isolated neutral Os–Hg diatomic system, lowest electronic state found, the interaction energy over the bare nuclei's repulsion / scalar-relativistic r2SCAN (remark: not checked against measurements; lacks spin-orbit coupling, which matters here) / φ(r = 1.2 Å) 0.00189 / φ(r = 1.3 Å) 0.00134 / φ(r = 1.4 Å) 0.000947 / φ(r = 1.5 Å) 0.000671 / φ(r = 1.6 Å) 0.000477 / φ(r = 1.8 Å) 0.000227